G₀W₀@HSE06 with spin-orbit coupling run on SC16 GaAs (Pa-3) finished: inversion energy by G0W0 (negative if inverted) = -0.02 eV, margin of the class by G0W0 = 0.02 eV, lasting inversion energy by G0W0 = -0.02 eV
DFT-r2SCAN run on NbInSn (P6222, #180) finished: density = 7.80 g/cm³, energy above competing phases = 74 meV/atom, cohesive energy = 4.09 eV/atom, states at Fermi level = 0.43 per eV per atom
DFT-r2SCAN run on W4Si3 (I-43d, #220), (411) facet finished: surface energy = 2.2 J/m2
DFT-r2SCAN run on strontium monotelluride (SrTe) (P63/mmc, #194) finished: magnetic moment = 0.0 μB/atom
r2SCAN+rVV10 run on magnesium silicon arsenide (MgSiAs2) (Pna21, #33) finished: volume = 23 Å³/atom
DFT-r2SCAN run on In(NO2)3 (R-3, #148) finished: density = 2.98 g/cm³, energy above competing phases = 180 meV/atom, cohesive energy = 3.76 eV/atom
r2SCAN+rVV10 run on TiCoNi2Sb4 (P-3m1, #164) finished: density = 8.26 g/cm³, energy above competing phases = 119 meV/atom, cohesive energy = 4.14 eV/atom, states at Fermi level = 0.62 per eV per atom
r2SCAN+U run on Ti2Ge2O5 (Pnma, #62) finished: formation energy = -2.4 eV/atom
DFT-r2SCAN run on Nb2Fe (Imma, #74) finished: volume = 16 Å³/atom
DFT-HSE06 run on YMgAsS (P3m1, #156) finished: calculated least direct gap = 3.09 eV, calculated band gap with spin-orbit coupling = 1.88 eV
r2SCAN+rVV10 run on RuP3 (C2/c, #15) finished: formation energy = -0.6 eV/atom
DFT-r2SCAN run on CrCo3Ga8 (P4/mmm) (remark: the magnetic order is undecided) finished: magnetic moment = 0.3 μB/atom
r2SCAN+rVV10 run on LiCaSb (Pnma) finished: calculated band gap = 0.9 eV
DFT-r2SCAN run on ScSiO2N (Pna21), (013) surface finished: surface energy = 1.0 J/m2
r2SCAN+rVV10 run on CsCe(BO3)(CO3) (P-1, #2) finished: bulk modulus = 65 GPa
DFT-r2SCAN run on TiMoSi2 (P21/m, #11) finished: volume = 14 Å³/atom
DFT-r2SCAN run on D019 Co3Pt (P63/mmc) finished: volume = 12 Å³/atom
DFT-r2SCAN run on Rb4AuInSn3 (Cc, #9) finished: formation energy = -0.4 eV/atom
r2SCAN+rVV10 run on Bi4TeS5 (P21/c, #14) finished: calculated least direct gap = 1.38 eV
r2SCAN+DMFT at 600 K with a fixed double counting run on Sm2Mn2Co15 (R-3m), double counting: fixed, bands: r2scan, kelvin: 600 (remark: 4f levels left out) finished: magnetic ions' share of the states at the poorer edge of the gap by DMFT, taken as 0 if there is no gap or a wide band sets it = 0.00 %
PBEsol+DMFT at 600 K with U = 8.1 eV and a fixed double counting run on LiMgNi2Ti8N12 (C2/m, #12), u: 8.1, double counting: fixed, bands: pbesol, kelvin: 600 finished: magnetic ions' share of the states at the poorer edge of the gap by DMFT, taken as 0 if there is no gap or a wide band sets it = 0.00 %
DFT-r2SCAN run on Ta2MnCo5B2 (P4/mbm, #127) finished: formation energy = -0.4 eV/atom
DFT-r2SCAN run on Cu3RuO5 (P2/m, #10) finished: formation energy = -0.8 eV/atom
DFT-r2SCAN run on AlSi3C3N (P3m1, #156) finished: density = 3.23 g/cm³, energy above competing phases = 30 meV/atom, cohesive energy = 6.26 eV/atom
DFT-r2SCAN run on LiSrP (Pnma, #62) finished: shear modulus = 30 GPa, Young's modulus = 73 GPa
DFT-r2SCAN run on SrCuIn5 (P4/nmm, #129) finished: formation energy = -0.2 eV/atom
DFT-HSE06 run on CdAlSbSe (Pca21, #29) finished: calculated band gap = 1.8 eV
DFT-r2SCAN run on Zr2GeN4 (Cmmm, #65) finished: formation energy = -1.2 eV/atom
r2SCAN+rVV10 run on Ir2B (Pmmn), no spin finished: density = 17.80 g/cm³, cohesive energy = 7.35 eV/atom, states at Fermi level = 0.44 per eV per atom
DFT-r2SCAN run on gallium(III) phosphate (GaPO4) (I41, #80) finished: shear modulus = 13 GPa, Young's modulus = 33 GPa
DFT-r2SCAN run on MnFe2Pd (Pmma, #51) finished: magnetic moment = 2.5 μB/atom
r2SCAN+rVV10 run on BiRuF7 (Pnma, #62) (remark: the magnetic order is undecided) finished: largest atomic moment = 1.13 μB, magnetisation = 0.00 T, lead of parallel spins over the best other order = 0.0 meV per magnetic atom